Calculated properties

MS2 predicts that BaMoAsPO8 [Cm] (remark: doubtful: it includes the strain energy of another functional's geometry) has an energy of mixing ΔE_mix (reference states: BaMoP2O8 and BaMoAs2O8, both in space group C2/m) of 11.29 meV atom⁻¹.